bimolecular gas-phase exchange SiH2I2 + TiCl4 → SiHClI2 + TiHCl3 / transition-state theory with Eckart tunneling on ωB97M-V//ωB97X-D3(BJ) (remark: not checked against measurements; part of the path wasn't followed, so the barrier may be higher) / log10 of the high-pressure-limit rate constant (cm³ molecule⁻¹ s⁻¹) at 100 °C -30.8 / log10 of the high-pressure-limit rate constant (cm³ molecule⁻¹ s⁻¹) at 200 °C -27.5 / log10 of the high-pressure-limit rate constant (cm³ molecule⁻¹ s⁻¹) at 300 °C -25.3 / log10 of the high-pressure-limit rate constant (cm³ molecule⁻¹ s⁻¹) at 400 °C -23.8
the gas-phase oxidative addition RhCl3 + H2O → RhH(OH)Cl3 / transition-state theory with Eckart tunneling on r²SCAN-D4//ωB97X-D3(BJ) (remark: the same calculation in ωB97M-V missed its lab check on rates; a ground state's spin is unsure; needs a change of spin, so may be far slower; may be far slower at low pressure; a path in another spin may be far faster) / log10 of the triplet-channel high-pressure limiting rate coefficient in cm³ molecule⁻¹ s⁻¹ at 100 °C -20.4 / log10 of the triplet-channel high-pressure limiting rate coefficient in cm³ molecule⁻¹ s⁻¹ at 200 °C -18.8 / log10 of the triplet-channel high-pressure limiting rate coefficient in cm³ molecule⁻¹ s⁻¹ at 300 °C -17.7 / log10 of the triplet-channel high-pressure limiting rate coefficient in cm³ molecule⁻¹ s⁻¹ at 400 °C -16.8
the gas-phase protolysis SiH2Cl2 + CH3C(O)OH → SiH2ClOC(CH3)(O) + HCl / transition-state theory with Eckart tunneling on PBE0-D3(BJ)//ωB97X-D3(BJ) (remark: the same calculation in ωB97M-V missed its lab check on rates) / log10 of the high-pressure-limit rate constant (cm³ molecule⁻¹ s⁻¹) at 100 °C -21.5 / log10 of the high-pressure-limit rate constant (cm³ molecule⁻¹ s⁻¹) at 200 °C -20.2 / log10 of the high-pressure-limit rate constant (cm³ molecule⁻¹ s⁻¹) at 300 °C -19.2 / log10 of the high-pressure-limit rate constant (cm³ molecule⁻¹ s⁻¹) at 400 °C -18.6
the gas-phase abstraction Ga(C2H5)3 + NH2 → Ga(CH3CH)(C2H5)2 + NH3 / transition-state theory with Eckart tunneling on PW6B95-D3(BJ)//ωB97X-D3(BJ) (remark: overstated, as the saddle lies below the reactants) / log10 of the high-pressure-limit rate constant (cm³ molecule⁻¹ s⁻¹) at 100 °C -11.7 / log10 of the high-pressure-limit rate constant (cm³ molecule⁻¹ s⁻¹) at 200 °C -12.0 / log10 of the high-pressure-limit rate constant (cm³ molecule⁻¹ s⁻¹) at 300 °C -12.1 / log10 of the high-pressure-limit rate constant (cm³ molecule⁻¹ s⁻¹) at 400 °C -12.2
bimolecular gas-phase exchange SnH3(CH3) + AlH3 → SnH4 + AlH2(CH3) / transition-state theory with Eckart tunneling on ωB97M-V//ωB97X-D3(BJ) (remark: not checked against measurements) / log10 of the high-pressure-limit rate constant (cm³ molecule⁻¹ s⁻¹) at 100 °C -19.9 / log10 of the high-pressure-limit rate constant (cm³ molecule⁻¹ s⁻¹) at 200 °C -18.4 / log10 of the high-pressure-limit rate constant (cm³ molecule⁻¹ s⁻¹) at 300 °C -17.5 / log10 of the high-pressure-limit rate constant (cm³ molecule⁻¹ s⁻¹) at 400 °C -16.8
gas-phase ligand exchange Ni(Me-amd)2 + AlH3 → NiH(Me-amd) + AlH2(Me-amd), Me-amd: N,N'-dimethylacetamidinate / transition-state theory with Eckart tunneling on PW6B95-D3(BJ)//ωB97X-D3(BJ) (remark: not checked against measurements; in ωB97M-V at 300 °C it's limited by collisions, so only an upper bound; needs a change of spin, so may be far slower; overstated, as the saddle lies below the reactants; the pair may be trapped as a complex) / log10 of the triplet-channel high-pressure limiting rate coefficient in cm³ molecule⁻¹ s⁻¹ at 100 °C -9.4 / log10 of the triplet-channel high-pressure limiting rate coefficient in cm³ molecule⁻¹ s⁻¹ at 200 °C -9.3 / log10 of the triplet-channel high-pressure limiting rate coefficient in cm³ molecule⁻¹ s⁻¹ at 300 °C -9.3 / log10 of the triplet-channel high-pressure limiting rate coefficient in cm³ molecule⁻¹ s⁻¹ at 400 °C -9.2
Ir(Me-amd)(CO)2 + N2H4 → Ir(Me-amd)(NH2)2(CO)2 oxidative addition in the gas phase, Me-amd: N,N'-dimethylacetamidinate / transition-state theory with Eckart tunneling on PBE0-D3(BJ)//ωB97X-D3(BJ) (remark: the same calculation in ωB97M-V missed its lab check on rates; spin-contaminated; may be far slower at low pressure) / log10 of the high-pressure-limit rate constant (cm³ molecule⁻¹ s⁻¹) at 100 °C -42.9 / log10 of the high-pressure-limit rate constant (cm³ molecule⁻¹ s⁻¹) at 200 °C -37.1 / log10 of the high-pressure-limit rate constant (cm³ molecule⁻¹ s⁻¹) at 300 °C -33.2 / log10 of the high-pressure-limit rate constant (cm³ molecule⁻¹ s⁻¹) at 400 °C -30.5
the gas-phase protolysis Sn(NH2)Cl3 + NH3 → Sn(NH2)2Cl2 + HCl / transition-state theory with Eckart tunneling on r²SCAN-D4//ωB97X-D3(BJ) (remark: the same calculation in ωB97M-V missed its lab check on rates) / log10 of the high-pressure-limit rate constant (cm³ molecule⁻¹ s⁻¹) at 100 °C -19.4 / log10 of the high-pressure-limit rate constant (cm³ molecule⁻¹ s⁻¹) at 200 °C -17.7 / log10 of the high-pressure-limit rate constant (cm³ molecule⁻¹ s⁻¹) at 300 °C -16.8 / log10 of the high-pressure-limit rate constant (cm³ molecule⁻¹ s⁻¹) at 400 °C -16.3
ligand-exchange reaction WCl6 + Al(N(CH3)2)3 → W(N(CH3)2)Cl5 + Al(N(CH3)2)2Cl in the gas phase / transition-state theory with Eckart tunneling on r²SCAN-D4//ωB97X-D3(BJ) (ωB97X-V for some structures) (remark: not checked against measurements) / log10 of the high-pressure-limit rate constant (cm³ molecule⁻¹ s⁻¹) at 100 °C -13.6 / log10 of the high-pressure-limit rate constant (cm³ molecule⁻¹ s⁻¹) at 200 °C -14.2 / log10 of the high-pressure-limit rate constant (cm³ molecule⁻¹ s⁻¹) at 300 °C -14.5 / log10 of the high-pressure-limit rate constant (cm³ molecule⁻¹ s⁻¹) at 400 °C -14.7
gas-phase protolysis Pt(CH3)3Cp + CH3CH2OH → Pt(CH3CH2O)(CH3)2Cp + CH4 / transition-state theory with Eckart tunneling on r²SCAN-D4//ωB97X-D3(BJ) (remark: the same calculation in ωB97M-V missed its lab check on rates) / log10 of the high-pressure-limit rate constant (cm³ molecule⁻¹ s⁻¹) at 100 °C -35.5 / log10 of the high-pressure-limit rate constant (cm³ molecule⁻¹ s⁻¹) at 200 °C -31.4 / log10 of the high-pressure-limit rate constant (cm³ molecule⁻¹ s⁻¹) at 300 °C -28.5 / log10 of the high-pressure-limit rate constant (cm³ molecule⁻¹ s⁻¹) at 400 °C -26.5
bimolecular gas-phase insertion step SiHCl + SiH3N(CH3)2 → CH3N(CH3)SiH2SiH2Cl / transition-state theory with Eckart tunneling on r²SCAN-D4//ωB97X-D3(BJ) (remark: the same calculation in ωB97M-V missed its lab check on rates; overstated, as the saddle lies below the reactants; may be far slower at low pressure) / log10 of the high-pressure-limit rate constant (cm³ molecule⁻¹ s⁻¹) at 100 °C -9.4 / log10 of the high-pressure-limit rate constant (cm³ molecule⁻¹ s⁻¹) at 200 °C -9.5 / log10 of the high-pressure-limit rate constant (cm³ molecule⁻¹ s⁻¹) at 300 °C -10.1 / log10 of the high-pressure-limit rate constant (cm³ molecule⁻¹ s⁻¹) at 400 °C -10.8
gas-phase formation of Mo(CH3O)2Cl2 and HCl from Mo(CH3O)Cl3 and CH3OH by protonolysis / transition-state theory with Eckart tunneling on PW6B95-D3(BJ)//ωB97X-D3(BJ) (remark: the same calculation in ωB97M-V missed its lab check on rates; overstated, as the saddle lies below the reactants) / log10 of the high-pressure-limit rate constant (cm³ molecule⁻¹ s⁻¹) at 100 °C -14.3 / log10 of the high-pressure-limit rate constant (cm³ molecule⁻¹ s⁻¹) at 200 °C -14.4 / log10 of the high-pressure-limit rate constant (cm³ molecule⁻¹ s⁻¹) at 300 °C -14.4 / log10 of the high-pressure-limit rate constant (cm³ molecule⁻¹ s⁻¹) at 400 °C -14.4
the gas-phase abstraction Zn(CH3)2 + Cl → Zn(CH2)(CH3) + HCl / transition-state theory with Eckart tunneling on r²SCAN-D4//ωB97X-D3(BJ) (remark: overstated, as the saddle lies below the reactants; the pair may be trapped as a complex) / log10 of the high-pressure-limit rate constant (cm³ molecule⁻¹ s⁻¹) at 100 °C -9.4 / log10 of the high-pressure-limit rate constant (cm³ molecule⁻¹ s⁻¹) at 200 °C -9.3 / log10 of the high-pressure-limit rate constant (cm³ molecule⁻¹ s⁻¹) at 300 °C -9.3 / log10 of the high-pressure-limit rate constant (cm³ molecule⁻¹ s⁻¹) at 400 °C -9.2
gas-phase formation of Si(NH2)4 and HCl from SiCl(NH2)3 and NH3 by protonolysis / transition-state theory with Eckart tunneling on r²SCAN-D4//ωB97X-D3(BJ) (remark: the same calculation in ωB97M-V missed its lab check on rates) / log10 of the high-pressure-limit rate constant (cm³ molecule⁻¹ s⁻¹) at 100 °C -18.0 / log10 of the high-pressure-limit rate constant (cm³ molecule⁻¹ s⁻¹) at 200 °C -17.2 / log10 of the high-pressure-limit rate constant (cm³ molecule⁻¹ s⁻¹) at 300 °C -16.7 / log10 of the high-pressure-limit rate constant (cm³ molecule⁻¹ s⁻¹) at 400 °C -16.2
Ir(Me-amd)(CO)2 + Si2H6 → Ir(Me-amd)(SiH3)2(CO)2 oxidative addition in the gas phase, Me-amd: N,N'-dimethylacetamidinate / transition-state theory with Eckart tunneling on ωB97M-V//ωB97X-D3(BJ) (remark: this method missed its lab check on rates; may be far slower at low pressure) / log10 of the high-pressure-limit rate constant (cm³ molecule⁻¹ s⁻¹) at 100 °C -21.1 / log10 of the high-pressure-limit rate constant (cm³ molecule⁻¹ s⁻¹) at 200 °C -19.9 / log10 of the high-pressure-limit rate constant (cm³ molecule⁻¹ s⁻¹) at 300 °C -19.0 / log10 of the high-pressure-limit rate constant (cm³ molecule⁻¹ s⁻¹) at 400 °C -18.4
gas-phase formation of W(OH)4Cl and HCl from W(OH)3Cl2 and H2O by protonolysis / transition-state theory with Eckart tunneling on PW6B95-D3(BJ)//ωB97X-D3(BJ) (remark: the same calculation in ωB97M-V missed its lab check on rates; a structure keeps a stray imaginary mode; strong spin-orbit coupling is left out) / log10 of the high-pressure-limit rate constant (cm³ molecule⁻¹ s⁻¹) at 100 °C -16.3 / log10 of the high-pressure-limit rate constant (cm³ molecule⁻¹ s⁻¹) at 200 °C -15.7 / log10 of the high-pressure-limit rate constant (cm³ molecule⁻¹ s⁻¹) at 300 °C -15.3 / log10 of the high-pressure-limit rate constant (cm³ molecule⁻¹ s⁻¹) at 400 °C -15.0
gas-phase silylation reaction NbI5 + SiHCl3 → Nb(SiCl3)I4 + HI / transition-state theory with Eckart tunneling on PBE0-D3(BJ)//ωB97X-D3(BJ) (remark: not checked against measurements) / log10 of the high-pressure-limit rate constant (cm³ molecule⁻¹ s⁻¹) at 100 °C -28.1 / log10 of the high-pressure-limit rate constant (cm³ molecule⁻¹ s⁻¹) at 200 °C -25.6 / log10 of the high-pressure-limit rate constant (cm³ molecule⁻¹ s⁻¹) at 300 °C -24.0 / log10 of the high-pressure-limit rate constant (cm³ molecule⁻¹ s⁻¹) at 400 °C -22.8
gas-phase ligand exchange Ti(N(CH3)2)2Cl2 + Al(CH3)3 → Ti(N(CH3)2)2(CH3)Cl + Al(CH3)2Cl / transition-state theory with Eckart tunneling on r²SCAN-D4//ωB97X-D3(BJ) (remark: not checked against measurements; overstated, as the saddle lies below the reactants) / log10 of the high-pressure-limit rate constant (cm³ molecule⁻¹ s⁻¹) at 100 °C -14.0 / log10 of the high-pressure-limit rate constant (cm³ molecule⁻¹ s⁻¹) at 200 °C -14.4 / log10 of the high-pressure-limit rate constant (cm³ molecule⁻¹ s⁻¹) at 300 °C -14.7 / log10 of the high-pressure-limit rate constant (cm³ molecule⁻¹ s⁻¹) at 400 °C -14.8
gas-phase abstraction Ru(cod)(CO)3 + CH3 → Ru(cyclo[CH2CH2CHCHCH2CHCHCH])(CO)3 + CH4, cod: 1,5-cyclooctadiene / transition-state theory with Eckart tunneling on ωB97M-V//ωB97X-D3(BJ) (remark: not checked against measurements) / log10 of the high-pressure-limit rate constant (cm³ molecule⁻¹ s⁻¹) at 100 °C -17.4 / log10 of the high-pressure-limit rate constant (cm³ molecule⁻¹ s⁻¹) at 200 °C -16.6 / log10 of the high-pressure-limit rate constant (cm³ molecule⁻¹ s⁻¹) at 300 °C -16.0 / log10 of the high-pressure-limit rate constant (cm³ molecule⁻¹ s⁻¹) at 400 °C -15.6
gas-phase formation of Si(CH3)3(SCH3) and HCl from SiCl(CH3)3 and CH3SH by protonolysis / transition-state theory with Eckart tunneling on PW6B95-D3(BJ)//ωB97X-D3(BJ) (remark: the same calculation in ωB97M-V missed its lab check on rates) / log10 of the high-pressure-limit rate constant (cm³ molecule⁻¹ s⁻¹) at 100 °C -33.6 / log10 of the high-pressure-limit rate constant (cm³ molecule⁻¹ s⁻¹) at 200 °C -29.6 / log10 of the high-pressure-limit rate constant (cm³ molecule⁻¹ s⁻¹) at 300 °C -27.0 / log10 of the high-pressure-limit rate constant (cm³ molecule⁻¹ s⁻¹) at 400 °C -25.1
gas-phase silylation reaction Co(CH2CHCH2)(CO)3 + SiHCl3 → Co(SiCl3)(CO)3 + CH3CHCH2 / transition-state theory with Eckart tunneling on r²SCAN-D4//ωB97X-D3(BJ) (remark: not checked against measurements; part of the path wasn't followed, so the barrier may be higher) / log10 of the high-pressure-limit rate constant (cm³ molecule⁻¹ s⁻¹) at 100 °C -25.6 / log10 of the high-pressure-limit rate constant (cm³ molecule⁻¹ s⁻¹) at 200 °C -23.4 / log10 of the high-pressure-limit rate constant (cm³ molecule⁻¹ s⁻¹) at 300 °C -21.9 / log10 of the high-pressure-limit rate constant (cm³ molecule⁻¹ s⁻¹) at 400 °C -20.8
gas-phase formation of Sn(CH3O)2(CH3)2 and CH4 from Sn(CH3O)(CH3)3 and CH3OH by protonolysis / transition-state theory with Eckart tunneling on CCSD(T)//ωB97X-D3(BJ) (remark: the same calculation in ωB97M-V missed its lab check on rates; its basis overbinds saddles with such heavy atoms, so the barrier is probably too low) / log10 of the high-pressure-limit rate constant (cm³ molecule⁻¹ s⁻¹) at 100 °C -30.3 / log10 of the high-pressure-limit rate constant (cm³ molecule⁻¹ s⁻¹) at 200 °C -27.1 / log10 of the high-pressure-limit rate constant (cm³ molecule⁻¹ s⁻¹) at 300 °C -24.9 / log10 of the high-pressure-limit rate constant (cm³ molecule⁻¹ s⁻¹) at 400 °C -23.3
bimolecular gas-phase exchange WHCl4 + SiH4 → WH2Cl3 + SiH3Cl / transition-state theory with Eckart tunneling on PBE0-D3(BJ)//ωB97X-D3(BJ) (ωB97X-V for some structures) (remark: not checked against measurements; strong spin-orbit coupling is left out) / log10 of the high-pressure-limit rate constant (cm³ molecule⁻¹ s⁻¹) at 100 °C -19.2 / log10 of the high-pressure-limit rate constant (cm³ molecule⁻¹ s⁻¹) at 200 °C -18.0 / log10 of the high-pressure-limit rate constant (cm³ molecule⁻¹ s⁻¹) at 300 °C -17.2 / log10 of the high-pressure-limit rate constant (cm³ molecule⁻¹ s⁻¹) at 400 °C -16.6
gas-phase ligand exchange Ir(CH2CHCHCH2)Cp + Al(CH3)3 → Ir(CH2CHCHCH2)(CH3) + Al(CH3)2Cp / transition-state theory with Eckart tunneling on r²SCAN-D4//ωB97X-D3(BJ) (remark: not checked against measurements; in ωB97M-V at 300 °C it's limited by the products' separation, so only an upper bound) / log10 of the high-pressure-limit rate constant (cm³ molecule⁻¹ s⁻¹) at 100 °C -31.0 / log10 of the high-pressure-limit rate constant (cm³ molecule⁻¹ s⁻¹) at 200 °C -26.2 / log10 of the high-pressure-limit rate constant (cm³ molecule⁻¹ s⁻¹) at 300 °C -23.1 / log10 of the high-pressure-limit rate constant (cm³ molecule⁻¹ s⁻¹) at 400 °C -21.5
gas-phase formation of Nb(OH)3F2 and HF from Nb(OH)2F3 and H2O by protonolysis / transition-state theory with Eckart tunneling on PBE0-D3(BJ)//ωB97X-D3(BJ) (remark: the same calculation in ωB97M-V missed its lab check on rates; a lower saddle may exist) / log10 of the high-pressure-limit rate constant (cm³ molecule⁻¹ s⁻¹) at 100 °C -15.3 / log10 of the high-pressure-limit rate constant (cm³ molecule⁻¹ s⁻¹) at 200 °C -14.9 / log10 of the high-pressure-limit rate constant (cm³ molecule⁻¹ s⁻¹) at 300 °C -14.6 / log10 of the high-pressure-limit rate constant (cm³ molecule⁻¹ s⁻¹) at 400 °C -14.4
gas-phase abstraction Ni(dmap)_2 + CH3 → Ni(CH3N(CH3)CHCH(CH3)O)(dmap) + CH4, dmap = 1-dimethylamino-2-propoxide, dmap: 1-dimethylamino-2-propoxide / transition-state theory with Eckart tunneling on PBE0-D3(BJ)//ωB97X-D3(BJ) (remark: not checked against measurements) / log10 of the high-pressure-limit rate constant (cm³ molecule⁻¹ s⁻¹) at 100 °C -16.4 / log10 of the high-pressure-limit rate constant (cm³ molecule⁻¹ s⁻¹) at 200 °C -15.8 / log10 of the high-pressure-limit rate constant (cm³ molecule⁻¹ s⁻¹) at 300 °C -15.3 / log10 of the high-pressure-limit rate constant (cm³ molecule⁻¹ s⁻¹) at 400 °C -14.9
the gas-phase ligand exchange Ti(CH3)2Cp2 + SiH2Cl2 → Ti(CH3)Cp2Cl + SiH2ClCH3 / transition-state theory with Eckart tunneling on PBE0-D3(BJ)//ωB97X-D3(BJ) (remark: not checked against measurements; part of the path wasn't followed, so the barrier may be higher) / log10 of the high-pressure-limit rate constant (cm³ molecule⁻¹ s⁻¹) at 100 °C -21.8 / log10 of the high-pressure-limit rate constant (cm³ molecule⁻¹ s⁻¹) at 200 °C -20.5 / log10 of the high-pressure-limit rate constant (cm³ molecule⁻¹ s⁻¹) at 300 °C -19.6 / log10 of the high-pressure-limit rate constant (cm³ molecule⁻¹ s⁻¹) at 400 °C -19.0
gas-phase formation of MoOCl2F2 and HCl from MoOCl3F and HF by protonolysis / transition-state theory with Eckart tunneling on ωB97M-V//ωB97X-D3(BJ) (remark: this method missed its lab check on rates) / log10 of the high-pressure-limit rate constant (cm³ molecule⁻¹ s⁻¹) at 100 °C -17.0 / log10 of the high-pressure-limit rate constant (cm³ molecule⁻¹ s⁻¹) at 200 °C -16.3 / log10 of the high-pressure-limit rate constant (cm³ molecule⁻¹ s⁻¹) at 300 °C -15.7 / log10 of the high-pressure-limit rate constant (cm³ molecule⁻¹ s⁻¹) at 400 °C -15.3
gas-phase formation of AlF3 and CH4 from Al(CH3)F2 and HF by protonolysis / transition-state theory with Eckart tunneling on PW6B95-D3(BJ)//ωB97X-D3(BJ) (remark: the same calculation in ωB97M-V missed its lab check on rates; overstated, as the saddle lies below the reactants) / log10 of the high-pressure-limit rate constant (cm³ molecule⁻¹ s⁻¹) at 100 °C -10.8 / log10 of the high-pressure-limit rate constant (cm³ molecule⁻¹ s⁻¹) at 200 °C -11.3 / log10 of the high-pressure-limit rate constant (cm³ molecule⁻¹ s⁻¹) at 300 °C -11.5 / log10 of the high-pressure-limit rate constant (cm³ molecule⁻¹ s⁻¹) at 400 °C -11.7
gas-phase ligand exchange Ni(CH2CHCH2)Cp + Al(C2H5)3 → Ni(C2H5)Cp + Al(CH2CHCH2)(C2H5)2 / transition-state theory with Eckart tunneling on r²SCAN-D4//ωB97X-D3(BJ) (remark: not checked against measurements; spin-contaminated; another path may be far faster) / log10 of the high-pressure-limit rate constant (cm³ molecule⁻¹ s⁻¹) at 100 °C -29.1 / log10 of the high-pressure-limit rate constant (cm³ molecule⁻¹ s⁻¹) at 200 °C -26.3 / log10 of the high-pressure-limit rate constant (cm³ molecule⁻¹ s⁻¹) at 300 °C -24.4 / log10 of the high-pressure-limit rate constant (cm³ molecule⁻¹ s⁻¹) at 400 °C -23.1
gas-phase formation of WH2(O)Cl2 and HCl from WH(O)Cl3 and H2 by protonolysis / transition-state theory with Eckart tunneling on r²SCAN-D4//ωB97X-D3(BJ) (ωB97X-V for some structures) (remark: the same calculation in ωB97M-V missed its lab check on rates) / log10 of the high-pressure-limit rate constant (cm³ molecule⁻¹ s⁻¹) at 100 °C -27.5 / log10 of the high-pressure-limit rate constant (cm³ molecule⁻¹ s⁻¹) at 200 °C -24.3 / log10 of the high-pressure-limit rate constant (cm³ molecule⁻¹ s⁻¹) at 300 °C -22.1 / log10 of the high-pressure-limit rate constant (cm³ molecule⁻¹ s⁻¹) at 400 °C -20.6
the gas-phase protolysis Ta(NH2)2Cl3 + NH3 → Ta(NH2)3Cl2 + HCl / transition-state theory with Eckart tunneling on r²SCAN-D4//ωB97X-D3(BJ) (remark: the same calculation in ωB97M-V missed its lab check on rates) / log10 of the high-pressure-limit rate constant (cm³ molecule⁻¹ s⁻¹) at 100 °C -18.3 / log10 of the high-pressure-limit rate constant (cm³ molecule⁻¹ s⁻¹) at 200 °C -17.0 / log10 of the high-pressure-limit rate constant (cm³ molecule⁻¹ s⁻¹) at 300 °C -16.3 / log10 of the high-pressure-limit rate constant (cm³ molecule⁻¹ s⁻¹) at 400 °C -15.9